Simulation summary

r2SCAN+rVV10 run on amorphous Si3N4 with 4.3 NH2 and 4.3 NH per nm², reaction BuNH2 → C4H10N* + H* (by N-H scission, opening one of the surface's Si-N bonds; BuNH2 = butylamine), 1.16 nm² cell (remark: not checked against measurements; its edge-sharing tetrahedra may be unusually reactive; one patch of a glass that a learned potential made; the slab has a lower form) finished: reaction energy with the products still adsorbed, referenced to the separated reactants = -0.68 eV